Simulation summary

compound	space group	theory	mean distance between the cadmium site and the 6 closest atoms [Å]
ordered Mg0.8Cd0.2O	C2/m	DFT-r2SCAN	2.285
Cd2C3 (cadmium carbide)	C2/m	DFT-r2SCAN	2.515
Cd5MgS6 (cadmium magnesium sulfide)	C2/m	DFT-r2SCAN	2.721